- Ge4 La3 Mg7 in C2/m: r²SCAN N_5d(EF) of La in states/(eV·La atom) 0.90, N_4f(EF) of La in states/(eV·La atom) 0.053, N_4s(EF) of Ge in states/(eV·Ge atom) 0.016, N_4p(EF) of Ge in states/(eV·Ge atom) 0.085